DFT results

Within rev-vdW-DF2, the reaction Ru(hfac)2(CO)2* → Ru(CF3C(O)CC(CF3)O)(hfac)(CO)2* + H* on Ru(0001) precovered with 0.6 hfac per nm² (1.59 nm² cell, hfac: hexafluoroacetylacetonate) (remark: this method missed its lab check on clean surfaces' barriers; any barrier to entering the layer is left out) is found to have a TS energy vs. gas-phase reactant of -2.39 eV.
Within rev-vdW-DF2, CO* elimination from Rh(acac)(CO)₂* to Rh(acac)(CO)* on Rh(211) precovered by 5.6 Al per nm² (1.78 nm² cell, acac: acetylacetonate) (remark: this method missed its lab check on clean surfaces' barriers) is found to have a TS energy vs. gas-phase reactant of -5.31 eV.
the dissociation of adsorbed H₂O into adsorbed OH and H on CH₂CHCHCH₂-precovered Mo(110) (1.8 CH₂CHCHCH₂ per nm²) (surface cell area 1.12 nm²) was studied in optB88-vdW//rev-vdW-DF2 (remark: the same calculation in rev-vdW-DF2 missed its lab check on clean surfaces' barriers; the layer has a lower arrangement that the search missed; any barrier to entering the layer is left out), where its TS energy vs. gas-phase reactant equals -0.24 eV.